Computed values

Zr on Al's site next to Zr on Al's site in alpha-Al2O3 (space group R-3c) (in its lowest form at each charge) was studied in DFT (r2SCAN) (remark: the spin is unsure; not checked against measurements), where its algebraically smallest eigenvalue of Pij, the elastic dipole tensor, in the 0 charge state (positive if the crystal expands) equals 27.2 eV, its second-largest principal component of the elastic dipole tensor for charge state 0 (positive if the defect expands the lattice) equals 42.8 eV and its elastic dipole tensor, max. principal value (q = 0, > 0 for expansion) equals 42.8 eV.

Within DD-r²SCAN, the F–vacancy complex (Fᵢ–V(Si)) in 4H-carborundum (ground-state structure at each charge state q) (remark: the spin is unsure; not checked against measurements) is found to have a lowest of the three principal elastic dipole components, charge -1, Fermi level pinned to the VBM (positive = lattice dilation) of 7.4 eV, an elastic dipole P_mid (intermediate eigenvalue, positive for outward expansion of the crystal), charge -1, EF = VBM of 9.8 eV and a largest principal value of the elastic dipole tensor in charge state -1 with the Fermi level at the VBM (positive for lattice expansion) of 14.1 eV.